Q: What does PBEsol+D3(BJ) give for KLiTlP [No. 160]?
A: The atomic volume is 24.6 A^3/atom.

Task: estimate the GGA-PBEsol result for CaI2 [No. 62] (remark: doubtful).
Answer: atomic volume 40.2 A^3/atom

Task: estimate the GGA-PBEsol result for Sr3Sb2O8 [No. 166] ((0001) in-plane biaxial strain of +2%, no out-of-plane cell relaxation).
Answer: strain energy Es 5.153 meV/atom and average in-plane normal stress (+ tensile, − compressive) 2.813 GPa

Q: What does r²SCAN give for Sc2HfZr3Zn6 [No. 107] ((001) in-plane biaxial strain of +2%, no out-of-plane cell relaxation)?
A: The average DOS within approximately ±0.4 eV of the Fermi level is 0.666 states/eV per atom, the strain energy Es is 9.366 meV/atom and the average in-plane normal stress (+ tensile, − compressive) is 3.936 GPa.